Calculated properties

rev-vdW-DF2//r²SCAN+rVV10 predicts that an inhibitor layer of butylamine (bound by BuNH2 → C4H10N* + ½ H2) on bare Cu(111) slab (A = 1.48 nm² per cell) (remark: r2SCAN+rVV10 missed its lab check on layers' densities and losses; the full layer is unfavourable at 200 °C and 100 Pa) has an incremental reaction energy per molecule from 5.4 to 6.1 molecules per nm² of 0.05 eV and an incremental reaction energy per molecule from 6.1 to 6.7 molecules per nm² of 2.65 eV.
r²SCAN+rVV10 predicts that an inhibitor layer of HCOOH (bound by HCOOH + OH* → CHO2* + H2O) on methylated a-SiO₂ (SiOCH model) with 2.8 Si-CH₃ and 1.4 OH per nm² (A = 1.45 nm² per cell) (remark: this method missed its lab check on layers' densities and losses; another form might fill its gaps; one patch of a glass that a learned potential made; the full layer is unfavourable at 200 °C and 100 Pa; the slab may have a lower form) has an incremental reaction energy per molecule from 0.7 to 1.4 molecules per nm² of 0.51 eV.
rev-vdW-DF2//r²SCAN+rVV10 predicts that an inhibitor layer of butyl(dimethylamino)dimethylsilane (bound by SiMe2(nBu)(NMe2) → SiC8H20N* + ½ H2) on bare W(110) slab (A = 1.48 nm² per cell) (remark: r2SCAN+rVV10 missed its lab check on layers' densities and losses) has an incremental reaction energy per molecule from 0 to 0.7 molecules per nm² of -1.65 eV, an incremental reaction energy per molecule from 0.7 to 1.3 molecules per nm² of -1.51 eV, an incremental reaction energy per molecule from 1.3 to 2 molecules per nm² of -0.60 eV and an incremental reaction energy per molecule from 2 to 2.7 molecules per nm² of 0.07 eV.
BEEF-vdW on rev-vdW-DF2 geometries gives an ordered monolayer of the phosphonic acid C4H11O3P (R-PO(OH)2 → RPO3H* + ½ H2, R = butyl) on bare TiN(100) surface (remark: not checked against measurements; a small difference, which magnifies errors) a ΔE_rxn per additional molecule for a coverage change from 3.20 to 3.74 nm⁻² (exothermic if negative) of -2.1 eV and a ΔE_rxn per additional molecule for a coverage change from 3.74 to 4.48 nm⁻² (exothermic if negative) of -3.0 eV.
r²SCAN+rVV10 gives an inhibitor layer of benzoic acid (bound by PhCOOH + OH* → C7H5O2* + H2O) on amorphous Al2O3 with 7.2 OH per nm² (1.11 nm² cell) (remark: this method missed its lab check on layers' densities and losses; one patch of a glass that a learned potential made; the slab has a lower form) an incremental reaction energy per molecule from 0 to 0.9 molecules per nm² of -0.88 eV, an incremental reaction energy per molecule from 0.9 to 1.8 molecules per nm² of -0.97 eV, an incremental reaction energy per molecule from 1.8 to 2.7 molecules per nm² of -0.50 eV, an incremental reaction energy per molecule from 2.7 to 3.6 molecules per nm² of -0.38 eV, an incremental reaction energy per molecule from 3.6 to 4.5 molecules per nm² of -0.68 eV and an incremental reaction energy per molecule from 4.5 to 5.4 molecules per nm² of 1.05 eV.
RPBE//r²SCAN+rVV10 predicts that an inhibitor layer of acetone (bound by acetone → C3H5O* + ½ H2) on bare Ru(0001) (1.57 nm² cell) (remark: r2SCAN+rVV10 missed its lab check on layers' densities and losses) has an incremental reaction energy per molecule from 0 to 0.6 molecules per nm² of 0.19 eV, an incremental reaction energy per molecule from 0.6 to 1.3 molecules per nm² of 0.19 eV, an incremental reaction energy per molecule from 1.3 to 1.9 molecules per nm² of 0.44 eV, an incremental reaction energy per molecule from 1.9 to 2.5 molecules per nm² of 0.32 eV, an incremental reaction energy per molecule from 2.5 to 3.8 molecules per nm² of 0.57 eV and an incremental reaction energy per molecule from 3.8 to 4.4 molecules per nm² of 1.23 eV.
r²SCAN+rVV10 gives an inhibitor layer of butanoic acid (bound by nPrCOOH → C4H7O* + O* + ½ H2) on bare Mo(110) slab (A = 1.54 nm² per cell) (remark: this method missed its lab check on layers' densities and losses; the first product reacted further) an incremental reaction energy per molecule from 3.9 to 4.6 molecules per nm² of -1.97 eV.
BEEF-vdW on rev-vdW-DF2 geometries gives an ordered monolayer of the phosphonic acid C8H19O3P (R-PO(OH)2 → RPO3H* + H*, R = octyl, H* on a surface anion) on pristine (1̄11) facet of monoclinic-phase HfO₂ (remark: not checked against measurements; a small difference, which magnifies errors; at one density or more, a proton has passed between the heads, so the equation gives their average form; at one density or more, protons moved, so the layer isn't quite the equation's product) a ΔE_rxn per additional molecule for a coverage change from 2.29 to 4.58 nm⁻² (exothermic if negative) of -1.5 eV.
BEEF-vdW on rev-vdW-DF2 geometries predicts that an ordered monolayer of the carboxylic acid C11H5F17O2 (R-COOH → RCOO* + H*, R = 1H,1H,2H,2H-perfluorodecyl, H* on a surface anion) on bare (101)-oriented anatase TiO₂ substrate (remark: not checked against measurements; a small difference, which magnifies errors) has a ΔE_rxn per additional molecule for a coverage change from 2.07 to 2.58 nm⁻² (exothermic if negative) of -1.9 eV and a ΔE_rxn per additional molecule for a coverage change from 2.58 to 3.45 nm⁻² (exothermic if negative) of -1.9 eV.